Simulation summary

Co4AsP3 (Pm) / r2SCAN / elastic constant C$_{44}$: 99.4 GPa / elastic constant C$_{55}$: 129 GPa / elastic constant C$_{66}$: 119 GPa / elastic constant C$_{15}$: -5.9 GPa / elastic constant C$_{25}$: -1.7 GPa / elastic constant C$_{35}$: 15.6 GPa